Compound, System, Method, Remark, Result
"hydroxylated monoclinic HfO2(-111), with 2.3 terminal OH and 2.3 bridging OH per nm²", "band of the O-H stretch of hydrogen-bonded OH bonded to two Hf (2 modes per cell) at the reacting site before the step O-H* + SiH3(NSi2H6) → O-SiH3* + disilazane, 1.3 nm² cell", DFT-PBEsol, -, mean length of the stretching bonds 1.030 Å
Q³ α-cristobalite SiO2(101) surface (4.9 SiOH nm⁻²), "band of the Si-O stretch of OH bonded to Ir and Si (one mode per cell) at the reacting site after the step O-H* + Ir(EtCp)(cod) → O-Ir(cod)* + EtCpH (cod = 1,5-cyclooctadiene), 1.6 nm² surface cell", r2SCAN+rVV10, the product may have lower forms, mean length of the stretching bonds 1.666 Å; Cartesian force constant between the bond's two atoms (along the bond) 20.2 eV/Å²; share of the named motion in the band 64 %
β-phase Si3N4 (0001) surface with areal densities of 6.0 NH2/nm² and 6.0 NH/nm², "band of the N-H stretch of hydrogen-bonded NH bonded to two Si (one mode per cell) at the reacting site after the step N-H* + HfBr4 → N-HfBr3* + HBr, 1.5 nm² surface cell", rev-vdW-DF2, the product may have lower forms, mean length of the stretching bonds 1.047 Å
otherwise H-covered Si(001)-2×1, "band of the Ge-Si stretch of SiH3 bonded to Ge (one mode per cell) at the reacting site after the step SiH3Cl(g) → SiH3* + Cl* (at neighbouring atoms of two dimers in one row (bare Ge and bare Ge)), 2.4 nm² cell", rev-vdW-DF2, the product may have lower forms, mean length of the stretching bonds 2.392 Å